DFT results

unimolecular rate theory on ωB97M(2)//PBE0-D3(BJ) predicts that gaseous CH3CH(CH3)CH2CH(CH3)CH3 (10 Pa in 100 Pa of N2) (remark: the same calculation in ωB97M-V missed its lab check on main-group rates) has a log10 of the upper limit to the total single-step unimolecular decomposition rate in s⁻¹ at 100 °C of -30.4, a log10 of the upper limit to the total single-step unimolecular decomposition rate in s⁻¹ at 200 °C of -19.5, a log10 of the upper limit to the total single-step unimolecular decomposition rate in s⁻¹ at 300 °C of -12.3, a log10 of the upper limit to the total single-step unimolecular decomposition rate in s⁻¹ at 400 °C of -7.3 and a lower bound on decomposition temperature T_dec, defined by a total one-step unimolecular rate of 0.01 s⁻¹ of 555 °C. unimolecular rate theory on ωB97M(2)//PBE0-D3(BJ) predicts that gaseous Mo(PF3)6 (10 Pa in 100 Pa of N2) (remark: the same calculation in ωB97M-V missed its lab check on main-group rates) has a log10 of the upper limit to the total single-step unimolecular decomposition rate in s⁻¹ at 100 °C of -5.8, a log10 of the upper limit to the total single-step unimolecular decomposition rate in s⁻¹ at 200 °C of -0.1, a log10 of the upper limit to the total single-step unimolecular decomposition rate in s⁻¹ at 300 °C of 3.6, a log10 of the upper limit to the total single-step unimolecular decomposition rate in s⁻¹ at 400 °C of 6.1 and a lower bound on decomposition temperature T_dec, defined by a total one-step unimolecular rate of 0.01 s⁻¹ of 160 °C. unimolecular rate theory on PBE0-D3(BJ) gives gaseous ScCp2Cl (10 Pa in 100 Pa of N2) (remark: the same calculation in ωB97M-V missed its lab check on main-group rates; faster routes may be missing) a log10 of the upper limit to the total single-step unimolecular decomposition rate in s⁻¹ at 100 °C of -38.2, a log10 of the upper limit to the total single-step unimolecular decomposition rate in s⁻¹ at 200 °C of -24.1, a log10 of the upper limit to the total single-step unimolecular decomposition rate in s⁻¹ at 300 °C of -15.6, a log10 of the upper limit to the total single-step unimolecular decomposition rate in s⁻¹ at 400 °C of -10.2 and a lower bound on decomposition temperature T_dec, defined by a total one-step unimolecular rate of 0.01 s⁻¹ of 650 °C. unimolecular rate theory on CCSD(T)//PBE0-D3(BJ) gives gaseous Al(MeCp)I2 (10 Pa in 100 Pa of N2) (remark: the same calculation in ωB97M-V missed its lab check on main-group rates) a log10 of the upper limit to the total single-step unimolecular decomposition rate in s⁻¹ at 100 °C of -16.5, a log10 of the upper limit to the total single-step unimolecular decomposition rate in s⁻¹ at 200 °C of -10.3, a log10 of the upper limit to the total single-step unimolecular decomposition rate in s⁻¹ at 300 °C of -6.3, a log10 of the upper limit to the total single-step unimolecular decomposition rate in s⁻¹ at 400 °C of -3.4 and a lower bound on decomposition temperature T_dec, defined by a total one-step unimolecular rate of 0.01 s⁻¹ of 465 °C.